First-principles data

Ca1 Cu2 Mg2 (I4/mmm, #139); PET-MAD-S 1.6 (machine-learned potential); Hill-averaged shear modulus G_H 21.59 GPa; aggregate Young's modulus Y (VRH) 56.53 GPa; c11 65.89 GPa; c12 42.72 GPa; c13 37.28 GPa; c33 78.92 GPa
Ru2 Si1 V1 (P4/mmm, #123), chromium at the vanadium position (Cr_V), sublattice concentration 1/8; PBEsol+DMFT; largest paramagnetic-state d-shell local moment at long times 3.228 μ_B; maximum equal-time d-shell moment 3.517 μ_B
2H-barium nickelate (P63/mmc, #194), vanadium at the nickel position, sublattice concentration 1/6; PBEsol+U; net spin magnetic moment per cell 1.002 μ_B; max. atomic spin moment m_s 0.615 μ_B
Mg6Pd2Zn (P-3m1), (11-20) surface, 9.2 Å film; r²SCAN+SOC; E_vac − E_F 3.90 eV
Ni2P2O7 (nickel pyrophosphate) (C2/m, #12), neutral oxygen-site vacancy (VO) (site 2 of 3), 33-site supercell; GGA-PBEsol (remark: not the ground state); net spin magnetic moment per cell 12 μ_B; max. atomic spin moment m_s 1.632 μ_B
AlB2 (aluminum diboride) (P6/mmm, #191); r²SCAN+D3(BJ); DOS near E_F (about ±0.4 eV) 0.120 states/eV per atom
zinc-blende GaAs (F-43m), W substituting for Ga, 1 in 16; GGA-PBEsol; energy of substitution 3.64 eV
Ba1 Ca1 Sn1 (Pnma, #62); MACE-MPA-0 (machine-learned potential); formation energy -0.69 eV per atom